First-principles data

At the r2SCAN meta-GGA level, a neutral Ca vacancy in CaZnSn (P63mc) (Ca-rich) shows an energy of formation of 2.14 eV.
At the r2SCAN+rVV10 with HSE06 band edges level, a V_Cu center in CdCu₂SiTe₂Se₂ (Fmm2) (Δμ at the growth limit of lowest defect ΔHf) shows a formation energy at the VBM for charge state 0 of 0.51 eV and a formation energy at the VBM for charge state -1 of 0.55 eV.
At the r2SCAN meta-GGA level, a (001)-oriented barium yttrium oxide surface (Pnma) (top layer O, then O and Ba) shows a filled surface-state position with respect to the VB maximum of 0.21 eV, a surface LUMO depth below the bulk conduction band minimum of 0.34 eV and a scalar surface stress ½ Tr f (positive if tensile) of -0.2 N/m.
According to PBE0, a nearest-neighbor Sr_Zr–Ta_Zr pair in m-zirconium(IV) oxide has a (2-/-) thermodynamic transition level above the valence band edge of 5.31 eV.
At the r2SCAN+rVV10 level, a (112̄0)-oriented Mg₅Te₄Se surface (P3m1) (top layer Mg₅Te₄Se, then Mg₅Te₄Se) shows a scalar surface stress ½ Tr f (positive if tensile) of 0.3 N/m.
At the r2SCAN+rVV10 with HSE06 band edges level, Co on Mg's site in Mg2Cd3Se5 (I-4m2) shows a no. of unpaired electrons for defect charge +1 of 4 and a no. of unpaired electrons for defect charge 0 of 3.
At the r2SCAN meta-GGA level, a (101)-oriented Ti₂Sr₃O₅F₄ surface (I4/mmm) (top layer a half layer of Sr, then O, from the bulk band edges) shows a conduction band minimum below the vacuum level of 2.58 eV.
At the HSE06 hybrid DFT level, P on S's site in RbKS (Pnma) shows a (0/2+) thermodynamic transition level above the valence band edge of 0.93 eV, a (0/2+) thermodynamic transition level below the conduction band edge of 2.48 eV, an acceptor ionization energy (-/0) of 2.13 eV and a (-/0) thermodynamic transition level below the conduction band edge of 1.28 eV.